DFT results

rev-vdW-DF2 run on reaction Cu(hfac)(vtms)* → Cu(hfac)* + vtms* on Al-terminated θ-CuAl2(001), hfac: hexafluoroacetylacetonate, vtms: vinyltrimethylsilane, SiC5H12 (remark: this method missed its lab check; it probably has a faster way to split; only an estimate, as no saddle converged) finished: forward activation barrier from the adsorbed reactant = 1.02 eV, transition-state energy referenced to the vapor-phase reactant = -2.33 eV
RPBE run on rhodium, diffusion of the Zn_Rh-V_Rh complex, path: the lowest for long-range travel (remark: a rival form or path lies close; the same calculation in PBEsol missed its lab check) finished: lowest principal value of the migration dipole tensor, P_saddle − ⟨P_ground⟩ with the ground state averaged over its orientations (positive when it dilates the lattice) = -0.4 eV, middle eigenvalue of ΔP = P_saddle − ⟨P_ground state⟩, with ⟨ ⟩ the average over orientations (positive for lattice expansion) = 0.4 eV, largest eigenvalue of ΔP_ij = P_ij(saddle) − ⟨P_ij(ground state)⟩ averaged over orientations (positive for lattice expansion) = 10.0 eV
ωB97X-D3(BJ) run on gaseous SeHF⁺, doublet, cation of: fluorohydridoselenium finished: interatomic distance d(Se-H) = 1.487 Å, interatomic distance d(Se-F) = 1.673 Å, F–Se–H valence angle = 95 degrees
G0W0 from r2SCAN + r2SCAN relaxation energies run on ferroelectric lithium niobate, point defect As_O (remark: the host's gap is unsure; not converged with the cell's size; not checked against measurements) finished: ε(+/−) − E_v = 3.95 eV
r2SCAN run on amorphous In-Ga-Zn-O (In:Ga:Zn = 5:1:6), O atom (bonded to 2 In and 2 Zn; 3.57 Å from the defect) at an O vacancy (charge 0; the missing O was bonded to 2 In and 1 Ga; nearest metals Ga at 1.5 Å, In at 1.8 Å, Zn at 3.2 Å, In at 3.3 Å and Zn at 3.4 Å) (remark: such values missed their lab check; a learned potential made the glass; includes a lasting rearrangement of the glass) finished: NQCC C_Q for ¹⁷O = 4.94 MHz, quadrupole asymmetry parameter η = 0.54
B2GP-PLYP-D3(BJ)//ωB97X-D3(BJ) run on gas-phase dissociative electron attachment e⁻ + Ta(NtBu)(OH)2 → Ta(OH)2⁻ + NtBu (remark: not checked against measurements; spin-contaminated) finished: thermochemical reaction threshold ΔE(0 K) = 5.62 eV
RPBE + defect scattering theory run on molybdenum in Im-3m, point defect Sb_Mo finished: residual resistivity per atomic percent in the dilute limit = 6.57 μΩ cm per at.%
HSE06 run on β-Ga2O3 in C2/m, Li on Ga's site, in its lowest form at each charge (remark: the supercell may bias an open shell's anisotropy; not checked against measurements) finished: dΔE_f/dε for (001) in-plane biaxial strain (positive in tension), q = -1, ε_F = 0 at the VBM = -17 meV/%, strain derivative of the defect formation energy under uniaxial tension along [100], charge state -1, Fermi level at the VBM = -6 meV/%
HSE06 ΔSCF on r2SCAN+rVV10 geometries run on clean a-InGaZnO4 slab, surface In atom (bonded to 3 O, and to Ru of the adsorbate; 0.7 Å below the adsorbate-free surface's top heavy atom) beside intact adsorbed RuCp2, θ = 0.86 nm⁻² (remark: its lab check passed, but had no case like this; one small patch, and a learned potential made the glass; a bond of the surface opens) finished: binding energy offset of the indium 3d5/2 photoemission peak from the substrate's own peak = -0.42 eV
RPBE-D3//r2SCAN+rVV10 run on AlCl3 on F-terminated Si(111), all top-layer Si dangling bonds capped by F, non-dissociative adsorption, θ = 0.87 nm⁻² (remark: not checked against measurements; an idealized termination; counts from the monomer, though the vapour can be largely dimers) finished: E_ad (negative values indicate attraction to the surface) = -0.36 eV
TASK on r2SCAN geometries run on InAs:Ge (F-43m, N_Ge = 2.8×10²⁰ cm⁻³, 1.56% of As sites), periodically arranged neutral impurities, cell dimensions from r2SCAN+rVV10 for the undoped crystal, no spin-orbit interaction (remark: not checked against measurements) finished: change in VBM energy due to doping, with the host atom cores as reference = 0.082 eV, spectral weight P_Km(k) of the valence band edge state = 90 %, fraction of the valence band edge state on germanium = 5.7 %, shift of the conduction band minimum on doping, referenced to the host atomic cores = 0.040 eV, spectral weight retained by the conduction band edge = 99 %, Ge contribution to the conduction band minimum = 0.7 %
DD-PBE0 run on an O vacancy in amorphous In-Ga-Zn oxide (In:Ga:Zn = 1:1:4), mean over sites (remark: a learned potential made the glass; not checked against measurements; in r2SCAN it would probably ionise first at most sites; a larger cell would probably lower r2SCAN's barrier at most sites) finished: smallest single-jump barrier for the vacancy to move, charge 0 = 1.97 eV
ωB97M-V//ωB97X-D3(BJ) run on gaseous Mo(O)H2, name: dihydridooxomolybdenum finished: E(cation//cation) − E(cation//neutral) = -1.19 eV
B2GP-PLYP-D3(BJ)//ωB97X-D3(BJ) run on gas-phase dissociative electron attachment e⁻ + GeCl2(NMe2)2 → GeCl(NMe2)2 + Cl⁻ (remark: not checked against measurements) finished: thermochemical reaction threshold ΔE(0 K) = 0.54 eV
transition-state theory on r2SCAN+rVV10 run on organosilicate glass (SiCOH) with two methyl groups to three Si (modelled as Si27C18O45H54), one Ar atom (remark: not checked against measurements; the glass is a bond-switching model; uncertain by an order of magnitude or more; a real film may be far more permeable; in some cells what the saddle joins is unconfirmed, or the top is approximate, as no saddle converged) finished: 5-cell median of log₁₀ permeability at 25 °C in the dilute limit, with permeability in mol·m/(m²·s·Pa) = -16.5, 5-cell median of log₁₀ permeability at 200 °C in the dilute limit, with permeability in mol·m/(m²·s·Pa) = -15.4, 5-cell median of log₁₀ permeability at 400 °C in the dilute limit, with permeability in mol·m/(m²·s·Pa) = -14.8
RPBE//rev-vdW-DF2 run on rhodium monoboride in P63/mmc (remark: not checked against measurements) finished: formation enthalpy at 298 K including harmonic vibrational contributions = -0.412 eV per atom
RPBE ΔSCF on r2SCAN+rVV10 geometries run on bare TiN(100), Si atom (bonded to 4 F, and to N of the surface) of intact adsorbed SiF4, coverage 0.86 per nm² (remark: its lab check passed, but had no case like this) finished: Si 2p3/2 XPS peak position on a Fermi-referenced binding-energy scale calibrated with one measured line = 103.83 eV
r2SCAN run on Si2N2O in Cmc21, O on N's site next to O on N's site, in its lowest form at each charge (remark: not checked against measurements) finished: relaxation volume for q = -2, E_F at the VBM = 11.9 Å^3, V_rel (q = -2, E_F = CBM) = -9.4 Å^3, dΔE_f/dε for (001) in-plane biaxial strain (positive in tension), q = -2, ε_F = 0 at the VBM = -111 meV/%, strain derivative of the defect formation energy under uniaxial tension along [100], charge state -2, Fermi level at the VBM = -10 meV/%
r2SCAN run on wurtzite AlN in P63mc, Si on N's site, net spin 3 μB at charge +2 and 2 μB at charge +1 (remark: the spin is unsure) finished: generalized coordinate change ΔQ, charge states +2/+1 = 1.55 amu^½ Å, largest single-atom relaxation between charge states +2 and +1 = 0.16 Å
r2SCAN+rVV10 run on Ru(0001) at a terrace loading of 1.0 Cl/nm², etch step *RuOCl + *Cl → RuOCl2(g) (the Ru is an adatom, and takes Cl from the terrace), 1.01 nm² slab cell (remark: not checked against measurements) finished: ΔE_r for forming the adsorbed products, before they desorb = 0.92 eV
RPBE//r2SCAN+rVV10 run on monolayer MoS2, after adsorbing 8.6 H per nm², reaction 1/2 H2(g) → H(surface), 1.40 nm² cell (remark: not checked against measurements; a rebuilt layer, which a real surface needn't reach) finished: mean reaction energy between zero coverage and this coverage = 0.99 eV, average ΔE of reaction over the coverage range from 5.7 per nm² to the present coverage = -0.01 eV
r2SCAN ΔSCF run on gallium phosphide, point defect Si_Ga, charge +1, atom: Ga with 4 P at 2.35 to 2.40 Å, 3.9 Å from the defect (remark: such values missed their lab check, which had only other elements) finished: change in gallium 2p binding energy from its perfect-crystal value = 0.34 eV, initial-state term of ΔE_B(Ga 2p) (defective minus perfect crystal) = 0.34 eV, final-state contribution to the Ga 2p core-level shift relative to the perfect crystal = 0.00 eV
CCSD(T)//ωB97X-D3(BJ) run on gas-phase dissociative ionization e⁻ + Hdmpd → dmpd + H⁺ + 2 e⁻, parent molecule: 2,4-dimethyl-1,3-pentadiene, dmpd: 2,4-dimethylpentadienyl radical finished: thermochemical reaction threshold ΔE(0 K) = 17.19 eV
optB86b-vdW run on a bilayer of α-In2Se3 (fourfold side up) on α-In2Se3 (fourfold side down) sliding from AbBcA BaCcB to AbBcA CbAaC stacking, sites lettered from the bottom, anions in capitals (remark: not checked against measurements; a layer's own planes slip at some shifts, so it may keep its form only by symmetry) finished: cell parameter a (kept at the isolated-layer value) = 4.047 Å, change in the potential step ΔV = V(vacuum above) − V(vacuum below) = -61.1 mV, switchable 2D polarisation (half the magnitude of the change in vertical dipole per unit area) = 0.270 pC/m
scalar-relativistic ωB97M-V run on Na + Ga system (two neutral atoms in free space), lowest electronic state found, unrestricted calculation (remark: unlike r2SCAN's) finished: net number of unpaired electrons at 2.4 Å = 0.00, net number of unpaired electrons at 2.6 Å = 0.00
PBEsol run on ScPdGa in Pnma, relaxed using the r2SCAN functional, b the shortest axis and c the longest finished: ballistic-limit conductance per cross-sectional area, current crossing the (001) plane = 0.410 ×10¹⁵ S/m², ballistic-limit conductance per cross-sectional area, current crossing the (100) plane = 0.670 ×10¹⁵ S/m², ballistic-limit conductance per cross-sectional area, current crossing the (010) plane = 0.544 ×10¹⁵ S/m², ballistic-limit conductance per cross-sectional area, current crossing the (110) plane = 0.633 ×10¹⁵ S/m², ballistic-limit conductance per cross-sectional area, current crossing the (101) plane = 0.618 ×10¹⁵ S/m², ballistic-limit conductance per cross-sectional area, current crossing the (011) plane = 0.516 ×10¹⁵ S/m²
a collision-limit estimate on ωB97M(2)//PBE0-D3(BJ) run on the gas-phase reaction SiMe3(SiH3) → SiMe2(SiH3) + Me (remark: not checked against measurements) finished: log10 of the upper limit to the high-pressure-limit rate constant (s⁻¹) at 200 °C = -22.4, log10 of the upper limit to the high-pressure-limit rate constant (s⁻¹) at 300 °C = -15.2, log10 of the upper limit to the high-pressure-limit rate constant (s⁻¹) at 400 °C = -10.2
optB88-vdW//r2SCAN+rVV10 run on amorphous Si3N4 with 4.3 NH2 and 4.3 NH per nm², reaction N-H* + Ru(acac)3 → N-Ru(acac)2* + Hacac (Ru(acac)3 = tris(acetylacetonato)ruthenium) at a full inhibitor layer of acetic acid (bound by AcOH + NH2* → C2H3O2* + NH3; 4.3 per nm²), 1.16 nm² cell (remark: not checked against measurements; from a constrained structure, not a true saddle; its edge-sharing tetrahedra may be unusually reactive; one patch of a glass that a learned potential made; the slab has a lower form) finished: E_TS relative to the separated reactants = 2.56 eV, transition-state energy difference between the inhibited and uninhibited surfaces (inhibited − uninhibited, each at its best site) = 2.42 eV
TASK run on L12 ScRh3 (remark: not checked against measurements) finished: resistivity–mean free path product, constant-λ approximation = 7.93 ×10⁻¹⁶ Ω m²
r2SCAN run on titanium trialuminide in I4/mmm, hydrogen displaced off-center from the aluminum lattice site, D0_22-ordered, aluminum site at Wyckoff 2b finished: relaxation volume in a 256-site supercell = -2.7 Å^3, shortest defect–Ti distance = 1.97 Å, off-centre displacement of the H defect atom from its site = 1.20 Å, Bader charge of the H defect atom = -0.70 e
r2SCAN run on TiC in Fm-3m, interstitial B, most stable site, B next to 4 C and 4 Ti, B taken from α-rhombohedral B (remark: not checked against measurements) finished: dissolution energy neglecting zero-point vibrations = 1.96 eV
RPBE//rev-vdW-DF2 run on CH3C(O)CHC(O)CH3(a) + O(a) → CH3C(O)CC(CH3)O(a) + OH(a) on the Ir(111) slab, acac: acetylacetonate (remark: not checked against measurements) finished: reaction energy at infinite separation of the adsorbed species = -0.26 eV